Calculated properties

Calculations on KBaP (F-43m) with HSE yield a V/N of 37.0 Å^3/atom.